Relaxed structures from a DFT study of C on O's site next to Zr on Al's site in Al2O3 (R-3c)

They can include metastable forms, forms that only their symmetry keeps from distorting, and reference structures, such as a clean host or a free molecule. Many lattices were held, and may come from another functional. Learned potentials proposed many of the starting structures, and made any amorphous part.

A supercell with the defect (31 Al, 1 C, 47 O and 1 Zr atoms, charge +1), relaxed in r2SCAN:
80
Lattice="4.7596 8.2438 0 9.5191 0 0 4.7596 -2.7479 -8.6642" pbc="T T T"
Al 9.505 0.016 -8.42
Al 14.273 0.024 -8.427
Al 11.911 4.13 -8.421
Al 16.913 4.156 -8.374
O 15.105 4.384 -8.043
O 5.691 -1.336 -7.561
O 7.86 -0.089 -7.565
O 12.639 -0.078 -7.573
O 10.262 1.5 -7.584
O 15.006 1.565 -7.554
O 8.101 2.743 -7.562
O 12.887 2.782 -7.567
O 10.282 4.015 -7.552
O 12.632 5.634 -7.583
O 10.437 -1.265 -7.493
O 17.453 5.649 -7.518
Al 14.282 5.568 -6.767
Al 7.15 1.389 -6.746
Al 11.889 1.377 -6.745
Al 9.563 5.523 -6.725
Al 7.142 -1.352 -6.251
Al 9.54 2.756 -6.255
Al 11.908 -1.356 -6.237
Al 14.218 2.643 -6.18
O 6.389 2.665 -5.456
O 13.594 4.219 -5.502
O 4.02 -1.494 -5.429
O 8.773 -1.481 -5.382
O 6.404 0.121 -5.383
O 11.171 0.125 -5.398
O 13.334 1.331 -5.386
O 8.594 1.393 -5.427
O 11.192 2.629 -5.427
O 8.785 4.22 -5.419
O 10.991 5.501 -5.407
O 15.729 5.487 -5.449
Al 4.72 -0.033 -4.571
Al 9.532 0.027 -4.579
Al 7.123 4.127 -4.579
Al 11.917 4.102 -4.599
Al 7.13 1.422 -4.123
Al 11.88 1.366 -4.082
Al 9.457 5.42 -4.135
Al 14.312 5.482 -4.121
O 8.132 0.138 -3.26
O 12.646 2.819 -3.261
O 7.856 2.869 -3.262
O 5.676 4.096 -3.275
O 10.444 4.101 -3.273
O 12.69 5.248 -3.285
O 7.824 5.36 -3.275
O 10.03 6.93 -3.328
O 3.239 0.004 -3.232
O 5.499 1.212 -3.224
O 10.263 1.281 -3.235
O 14.985 6.983 -3.25
Al 4.779 2.737 -2.396
Al 9.503 2.753 -2.408
Al 7.102 6.828 -2.413
Zr 11.789 6.909 -2.432
Al 4.563 0.034 -1.894
Al 9.585 0.049 -1.899
Al 11.924 4.011 -1.932
Al 7.137 4.106 -1.932
O 1.662 -0.109 -1.058
O 3.964 1.54 -1.074
O 8.769 1.487 -1.068
O 6.212 2.75 -1.082
O 10.951 2.72 -1.072
O 4.05 4.003 -1.08
O 8.79 4.009 -1.091
O 11.206 5.419 -1.053
O 6.413 5.58 -1.089
O 8.508 6.817 -1.117
O 13.488 6.88 -1.025
C 10.898 7.984 -0.768
Al 9.541 5.507 -0.293
Al 2.354 1.386 -0.211
Al 7.118 1.404 -0.178
Al 4.823 5.455 -0.239

A supercell with the defect (31 Al, 1 C, 47 O and 1 Zr atoms, charge +1), relaxed in HSE06:
80
Lattice="4.7596 8.2438 0 9.5191 0 0 4.7596 -2.7479 -8.6642" pbc="T T T"
Al 9.505 0.017 -8.419
Al 14.27 0.023 -8.426
Al 11.912 4.13 -8.419
Al 16.926 4.16 -8.366
O 15.111 4.411 -8.073
O 5.691 -1.334 -7.561
O 7.859 -0.088 -7.564
O 12.638 -0.078 -7.574
O 10.262 1.502 -7.583
O 15.006 1.569 -7.554
O 8.101 2.743 -7.561
O 12.89 2.784 -7.567
O 10.281 4.015 -7.553
O 12.632 5.635 -7.583
O 10.437 -1.261 -7.491
O 17.458 5.652 -7.515
Al 14.281 5.575 -6.767
Al 7.149 1.389 -6.746
Al 11.889 1.376 -6.746
Al 9.567 5.525 -6.724
Al 9.541 2.757 -6.252
Al 11.91 -1.354 -6.236
Al 7.141 -1.35 -6.25
Al 14.216 2.64 -6.174
O 6.388 2.666 -5.456
O 13.595 4.22 -5.504
O 15.728 5.488 -5.452
O 4.02 -1.493 -5.426
O 8.773 -1.48 -5.384
O 6.403 0.124 -5.385
O 11.171 0.126 -5.396
O 13.334 1.328 -5.385
O 8.594 1.394 -5.425
O 11.194 2.63 -5.428
O 8.785 4.221 -5.418
O 10.991 5.501 -5.41
Al 4.722 -0.035 -4.568
Al 9.531 0.026 -4.579
Al 7.123 4.128 -4.58
Al 11.916 4.105 -4.599
Al 7.13 1.42 -4.121
Al 11.88 1.365 -4.079
Al 9.457 5.42 -4.133
Al 14.309 5.483 -4.119
O 8.126 0.131 -3.258
O 12.646 2.821 -3.261
O 7.855 2.869 -3.262
O 5.675 4.098 -3.275
O 10.442 4.099 -3.274
O 12.684 5.257 -3.285
O 7.824 5.359 -3.275
O 10.042 6.929 -3.329
O 3.243 0.003 -3.229
O 5.499 1.213 -3.223
O 10.261 1.28 -3.235
O 14.986 6.983 -3.25
Al 4.779 2.738 -2.397
Al 9.502 2.752 -2.41
Al 7.103 6.828 -2.414
Zr 11.787 6.911 -2.413
Al 4.565 0.035 -1.887
Al 9.586 0.05 -1.899
Al 11.923 4.01 -1.932
Al 7.136 4.105 -1.931
O 1.663 -0.109 -1.058
O 3.963 1.541 -1.073
O 8.767 1.486 -1.069
O 6.21 2.749 -1.083
O 10.949 2.719 -1.072
O 4.049 4.003 -1.08
O 8.79 4.007 -1.091
O 11.204 5.417 -1.058
O 6.414 5.579 -1.088
O 8.506 6.815 -1.116
O 13.488 6.878 -1.026
C 10.887 7.965 -0.744
Al 9.541 5.505 -0.298
Al 2.353 1.387 -0.211
Al 7.112 1.398 -0.184
Al 4.826 5.453 -0.241

A supercell with the defect (31 Al, 1 C, 47 O and 1 Zr atoms, charge +1), relaxed in PBEsol:
80
Lattice="4.7596 8.2438 0 9.5191 0 0 4.7596 -2.7479 -8.6642" pbc="T T T"
Al 9.508 0.015 -8.42
Al 14.271 0.023 -8.425
Al 11.911 4.13 -8.42
Al 16.919 4.139 -8.372
O 15.098 4.41 -8.068
O 5.69 -1.336 -7.562
O 7.861 -0.094 -7.566
O 12.639 -0.083 -7.574
O 10.265 1.499 -7.584
O 15.005 1.568 -7.554
O 8.107 2.732 -7.559
O 12.892 2.786 -7.567
O 10.28 4.011 -7.555
O 12.63 5.634 -7.582
O 10.438 -1.263 -7.493
O 17.449 5.645 -7.522
Al 14.277 5.576 -6.761
Al 7.149 1.383 -6.747
Al 11.893 1.376 -6.749
Al 9.563 5.52 -6.729
Al 9.543 2.753 -6.251
Al 7.139 -1.353 -6.248
Al 11.909 -1.355 -6.238
Al 14.219 2.647 -6.175
O 6.391 2.668 -5.459
O 13.593 4.226 -5.498
O 15.726 5.489 -5.451
O 4.023 -1.498 -5.43
O 8.772 -1.481 -5.382
O 6.403 0.125 -5.386
O 11.173 0.127 -5.4
O 13.333 1.33 -5.387
O 8.593 1.391 -5.425
O 11.196 2.63 -5.427
O 8.785 4.219 -5.422
O 10.988 5.5 -5.407
Al 4.721 -0.034 -4.573
Al 9.534 0.026 -4.582
Al 7.123 4.13 -4.583
Al 11.916 4.108 -4.596
Al 7.132 1.421 -4.121
Al 11.881 1.37 -4.082
Al 9.462 5.42 -4.132
Al 14.304 5.487 -4.111
O 8.135 0.136 -3.258
O 12.649 2.828 -3.265
O 7.856 2.871 -3.263
O 5.676 4.098 -3.275
O 10.446 4.102 -3.269
O 12.676 5.269 -3.272
O 7.825 5.359 -3.277
O 10.034 6.93 -3.323
O 14.986 6.987 -3.251
O 3.242 0.004 -3.237
O 5.501 1.208 -3.223
O 10.264 1.282 -3.236
Al 4.779 2.737 -2.398
Al 9.504 2.752 -2.41
Al 7.104 6.829 -2.418
Zr 11.78 6.937 -2.404
Al 4.567 0.03 -1.895
Al 9.586 0.047 -1.901
Al 11.926 4.023 -1.931
Al 7.138 4.104 -1.931
O 1.667 -0.111 -1.061
O 3.967 1.541 -1.077
O 8.769 1.486 -1.071
O 6.213 2.744 -1.084
O 10.95 2.722 -1.074
O 4.053 4.002 -1.081
O 8.792 4.008 -1.092
O 6.416 5.58 -1.089
O 8.507 6.813 -1.119
O 11.219 5.427 -1.034
O 13.49 6.878 -1.028
C 10.873 7.955 -0.735
Al 9.541 5.506 -0.298
Al 2.355 1.387 -0.214
Al 7.114 1.389 -0.189
Al 4.827 5.453 -0.241

A supercell with the defect (31 Al, 1 C, 47 O and 1 Zr atoms, charge +1), relaxed in RPBE:
80
Lattice="4.7596 8.2438 0 9.5191 0 0 4.7596 -2.7479 -8.6642" pbc="T T T"
Al 9.507 0.015 -8.42
Al 14.271 0.024 -8.425
Al 11.911 4.128 -8.42
Al 16.911 4.141 -8.378
O 15.097 4.389 -8.043
O 5.686 -1.335 -7.561
O 7.862 -0.09 -7.566
O 12.64 -0.079 -7.574
O 10.267 1.496 -7.584
O 15.007 1.562 -7.556
O 8.101 2.735 -7.562
O 12.886 2.783 -7.569
O 10.283 4.015 -7.554
O 12.631 5.63 -7.582
O 10.432 -1.263 -7.491
O 17.451 5.642 -7.523
Al 14.278 5.571 -6.763
Al 7.148 1.384 -6.749
Al 11.893 1.377 -6.749
Al 9.562 5.52 -6.73
Al 9.542 2.753 -6.253
Al 7.14 -1.352 -6.248
Al 11.909 -1.355 -6.239
Al 14.22 2.65 -6.183
O 6.389 2.672 -5.462
O 13.591 4.222 -5.501
O 15.731 5.488 -5.452
O 4.02 -1.494 -5.43
O 8.769 -1.477 -5.379
O 6.401 0.12 -5.383
O 11.172 0.124 -5.399
O 13.339 1.332 -5.388
O 8.597 1.391 -5.427
O 11.193 2.634 -5.427
O 8.784 4.215 -5.422
O 10.994 5.502 -5.404
Al 4.72 -0.033 -4.572
Al 9.534 0.027 -4.582
Al 7.124 4.129 -4.584
Al 11.919 4.106 -4.599
Al 7.13 1.423 -4.123
Al 11.881 1.37 -4.082
Al 9.459 5.417 -4.134
Al 14.309 5.485 -4.114
O 8.131 0.141 -3.256
O 12.652 2.822 -3.265
O 7.858 2.869 -3.264
O 5.673 4.096 -3.276
O 10.444 4.104 -3.269
O 12.687 5.263 -3.275
O 7.825 5.363 -3.278
O 10.029 6.926 -3.32
O 14.987 6.983 -3.251
O 3.238 0.005 -3.235
O 5.505 1.21 -3.22
O 10.266 1.286 -3.236
Al 4.78 2.735 -2.398
Al 9.504 2.753 -2.41
Al 7.103 6.829 -2.418
Zr 11.785 6.926 -2.421
Al 4.568 0.031 -1.892
Al 9.586 0.049 -1.899
Al 11.926 4.018 -1.931
Al 7.137 4.105 -1.931
O 1.665 -0.107 -1.06
O 3.964 1.538 -1.076
O 8.765 1.483 -1.07
O 6.217 2.744 -1.084
O 10.953 2.721 -1.073
O 4.051 4.005 -1.081
O 8.79 4.012 -1.092
O 6.413 5.576 -1.089
O 8.511 6.812 -1.119
O 11.218 5.423 -1.036
O 13.492 6.88 -1.029
C 10.884 7.972 -0.752
Al 9.542 5.507 -0.297
Al 2.354 1.386 -0.213
Al 7.114 1.389 -0.187
Al 4.824 5.454 -0.241
